Computed values

(101) facet of SiO₂ (α-cristobalite) terminated by NH₂ at an areal density of 4.9 nm⁻², band of the C-H stretch of CH3 bonded to N (mixed with the antisymmetric C-H stretch of CH3 bonded to C; the higher in wavenumber of 2 such; 2 modes per cell) at the reacting site after the step N-H* + Hf(NEtMe)4 → N-Hf(NEtMe)3* + HNEtMe, lateral cell size 1.6 nm²
functional: DFT-PBEsol
remark: one of several forms of this termination; the product may have lower forms
mean length of the stretching bonds: 1.104 Å